Computed values

When SiC (silicon carbide) [P6<sub>3</sub>mc, No. 186] is calculated with r2SCAN meta-GGA, the E<sub>form</sub> is -0.36 eV/atom. Measurements on SiC (cubic, beta, F-43m) find a formation enthalpy of -65.3 kJ/mol (298.15 K).